We ran DFT-LDA on tantalum incorporated on the neptunium sublattice in monoclinic neptunium disilicide [C2/c, monoclinic] (1 of 8 replaced) and found that its electronic density of states near the Fermi level (within about 0.4 eV) is 1.684 states/eV per atom, its near-E<sub>F</sub> spin polarization is 9.44 %, its total spin magnetic moment of the cell is 3.728 Bohr magnetons and its max. atomic spin moment m<sub>s</sub> is 3.236 Bohr magnetons.

We ran r2SCAN meta-GGA on cubic PbHg<sub>3</sub>Te<sub>4</sub> [Pm-3m, cubic] and found that its electronic density of states near the Fermi level (within about 0.4 eV) is 0.475 states/eV per atom, its Hill shear modulus is 16.36 GPa, its E<sub>Hill</sub> is 44.03 GPa, its Poisson's ratio from the Hill-averaged bulk and shear moduli is 0.346, its polycrystalline longitudinal sound velocity is 2.759 km s⁻¹ and its transverse wave speed c<sub>T</sub> in a polycrystalline solid is 1.339 km s⁻¹.

When hexagonal GaRhLa [P6<sub>3</sub>/mmc, hexagonal] is calculated with r2SCAN-L, the electronic density of states near the Fermi level (within about 0.4 eV) is 0.763 states/eV per atom.

When Hf4ZnGaN2 [P-6m2] is calculated with vdW-DF3-opt1, the electronic density of states near the Fermi level (within about 0.4 eV) is 0.325 states/eV per atom.

We ran r2SCAN+D3(BJ)-ATM on tetragonal In<sub>8</sub>RhCa<sub>2</sub> [P4/mmm, tetragonal] and found that its electronic density of states near the Fermi level (within about 0.4 eV) is 0.382 states/eV per atom.

We ran r2SCAN+rVV10 on L12 Ir<sub>3</sub>Ta and found that its electronic density of states near the Fermi level (within about 0.4 eV) is 0.355 states/eV per atom.

When antimony incorporated on the tin sublattice (site 2 of 2) in trigonal Sn<sub>4</sub>TaSe<sub>10</sub> [P-3m1, trigonal] (1 of 12 replaced) is calculated with HSE06+D3(BJ), the electronic density of states near the Fermi level (within about 0.4 eV) is 0.169 states/eV per atom.

We ran GAM on arsenic incorporated on the silicon sublattice (8-fold site) in hexagonal Hf<sub>5</sub>Si<sub>4</sub> [P6<sub>3</sub>/mcm, hexagonal] (4.17% As substitution) and found that its electronic density of states near the Fermi level (within about 0.4 eV) is 0.422 states/eV per atom.

When silver incorporated on the indium sublattice (3-fold site) in rhombohedral In<sub>3</sub>Se<sub>4</sub> [R-3m, rhombohedral] (1 of 12 replaced) is calculated with DFT-LDA, the electronic density of states near the Fermi level (within about 0.4 eV) is 0.196 states/eV per atom.

When tetragonal InCa<sub>4</sub>Sb [P4/mmm, tetragonal] is calculated with r2SCAN-L, the electronic density of states near the Fermi level (within about 0.4 eV) is 0.379 states/eV per atom.

When a neutral tellurium vacancy (next to 2 La and 4 Sr) in tetragonal La<sub>4</sub>SrTe<sub>5</sub> [I4/mmm, tetragonal] (30 atoms/cell) is calculated with r2SCAN meta-GGA, the electronic density of states near the Fermi level (within about 0.4 eV) is 0.661 states/eV per atom.

We ran HSE06 hybrid DFT on Cu substituting for Au (next to 4 Au and 8 Pd) in TiPd4Au3 [C2/m] (1 in 12) and found that its electronic density of states near the Fermi level (within about 0.4 eV) is 0.382 states/eV per atom.

When antimony incorporated on the germanium sublattice in rhombohedral Zn<sub>2</sub>Mg<sub>2</sub>SrGe<sub>2</sub> [R-3m, rhombohedral] (1 of 8 replaced) is calculated with r2SCAN meta-GGA, the electronic density of states near the Fermi level (within about 0.4 eV) is 0.250 states/eV per atom.

We ran r2SCAN+D3(BJ) on Zr substituting for Sc in Sc2Pt5Ge [Pbam] (1 in 8) and found that its electronic density of states near the Fermi level (within about 0.4 eV) is 0.538 states/eV per atom.

We ran GGA-PBEsol on cadmium incorporated on the gallium sublattice (site 2 of 2) in tetragonal Ga<sub>6</sub>ZrMg [P4/mmm, tetragonal] (1 of 24 replaced) and found that its electronic density of states near the Fermi level (within about 0.4 eV) is 0.370 states/eV per atom.

We ran r2SCAN+SOC on neutral antisite platinum on the zinc sublattice in monoclinic Zn<sub>2</sub>Pt<sub>7</sub>Sr<sub>3</sub> [C2/m, monoclinic] (48 atoms/cell) and found that its electronic density of states near the Fermi level (within about 0.4 eV) is 0.469 states/eV per atom.